## C at the Σ3 (111)[1-10] symmetric tilt grain boundary in bcc W, one solute atom per 0.70 nm²
r²SCAN results
remark: not checked against measurements
solute energy at the most stable free-surface site on either side of the fracture, relative to interstitial solution in bulk W (negative = segregates): -2.09 eV